{"formula": "monoclinic sodium copper zirconium telluride Na2Cu2ZrTe4", "sg": "#12", "xc": "DFT (r2SCAN)", "lattice parameter a [Å]": 15.31, "unit cell dimension b [Å]": 4.120, "lattice parameter c [Å]": 8.017, "mass density [g/cm³]": 5.532, "mean NN distance [Å]": 2.780, "conventional unit-cell parameter β [°]": 113.1}